DFT results

crystal  space group  method  remark  result
SrPbBiTaO6  Cm  DFT (PBEsol)  -  V/N 16.5 Å3/atom
B3 In1 P4  P-43m, #215  WC  doubtful  isotropic shear modulus μ (Hill approximation) 77.05 GPa; Hill-averaged Young's modulus 191.9 GPa; elastic constant C$_{11}$ 213.0 GPa; elastic constant C$_{12}$ 82.16 GPa; elastic constant C$_{44}$ 85.93 GPa; ν (Hill average) 0.246